DFT results

r2SCAN run on tetragonal WZn3N4 (I-42m) (remark: without LO-TO splitting) finished: maximum zone-center phonon frequency (no LO-TO splitting) = 888 cm-1
r2SCAN+rVV10 run on orthorhombic tungsten dioxydifluoride (Cmcm), at 300 K finished: median speed of the phonons responsible for heat conduction along the easiest heat-flow direction = 2.5 km/s, median lifetime of the phonons responsible for heat conduction along the easiest heat-flow direction = 2.6 ps
r2SCAN run on Y2Bi2O7 (Cm) finished: powder SHG coefficient = 9.13 pm/V, maximum second-order NLO coefficient d for co-polarized fundamental and SH waves = 14.1 pm/V, nonlinear optical Miller delta δ_M = 0.134 pm/V
r2SCAN run on L12 ScPt3 (Pm-3m) finished: dω_max/dP = 2.7 cm-1/GPa, mode Grüneisen parameter γ of the highest optical phonon = 2.60, lowest Grüneisen parameter among modes from 50 cm-1 upward = 2.5, volumetric elastic modulus = 219 GPa
HSE06 run on tetragonal Ti4SrBa3O12 (I4mm), XPS Ba 3d5/2 signal finished: binding energy below the valence band edge = 772.50 eV
r2SCAN run on monoclinic CuTlAsO4 (C2/c) finished: formation enthalpy = -1.15 eV/atom
r2SCAN+U run on monoclinic MnCa5O6 (C2/m) finished: mean on-site interatomic force constant (IFC) for Ca = 159 N/m, mean on-site interatomic force constant (IFC) for Mn = 88 N/m, mean on-site interatomic force constant (IFC) for O = 123 N/m
r2SCAN+U and HSE06 run on tetragonal MnZnO2 (I-42d) (remark: signs depend on the cell's orientation) finished: piezo coefficient d14 = 13.8 pC/N, piezo coefficient d36 = 16.2 pC/N